{"compound": "BaAu2SnTe2Se2", "space_group": "C2", "method": "optB88-vdW", "remark": "doubtful: it includes the strain energy of another functional's geometry", "formation enthalpy [eV atom⁻¹]": -0.62}
{"compound": "tetragonal CuInSe4Si", "space_group": "I-4, tetragonal", "method": "DFT-LDA", "remark": "doubtful: it includes the strain energy of another functional's geometry", "formation enthalpy [eV atom⁻¹]": -0.39}
{"compound": "rhombohedral AsInO2", "space_group": "R-3m, rhombohedral", "method": "optB86b-vdW", "formation enthalpy [eV atom⁻¹]": -1.20}
{"compound": "tetragonal AuCoSn4", "space_group": "P4/mmm, tetragonal", "method": "hybrid DFT (HSE06)", "formation enthalpy [eV atom⁻¹]": 0.06}